Simulation summary

We ran PBEsol ΔSCF on r²SCAN+rVV10 geometries on a surface Al atom (bonded to 4 O; 3.1 Å below the adsorbate-free surface's top heavy atom) beside reacted Mo(NMe2)4 (turned into C8H25MoN4 (with H from the slab, on O)) on a-Al2O3 (7.2 OH/nm²) (adsorbed at a surface density of 0.90 × 10¹⁴ per cm²) (remark: its lab check passed, but had no case like this; one small patch, and a learned potential made the glass; the surface is metastable, as it has a lower form; other products may be lower) and found that its core-level Al 2p3/2 binding-energy shift (relative to the substrate's own line) is 0.27 eV.